Computed values

r2SCAN meta-GGA run on non-crystalline InGaZnO4, O atom (bonded to 2 Ga and 1 Zn; 2.68 Å from the defect) at interstitial H (charge -1; as a hydroxyl; nearest metals Ga at 2.3 Å, Ga at 2.4 Å, Ga at 2.7 Å, Zn at 2.7 Å and Zn at 2.7 Å) (remark: such values missed their lab check; a learned potential made the glass; the structure isn't a minimum in HSE06; it may ionize in a larger cell; metals trap two of the electrons, and in HSE06 such forms are almost never as stable as charge +1; includes a lasting rearrangement of the glass) finished: ¹⁷O C_Q = 4.62 MHz, asymmetry η_Q of the quadrupole coupling tensor = 0.45